DFT results

Cs2SBr4 in P4/mmm, gap: HSE06, wavelength: 589, thickness: 500 by r²SCAN with spin-orbit coupling, by independent particles and with the shift to HSE06's gap -> polarization anisotropy of the absorption onset with spin-orbit coupling 2.83 eV, linear absorption coefficient at a wavelength of 589 nm including spin-orbit effects 0.00 per μm, solar cell efficiency limit η_max at 500 nm absorber thickness including spin-orbit interaction 1.0 %, IPA optical dielectric constant including spin-orbit interaction 3.77, Abbe number including spin–orbit coupling 10.2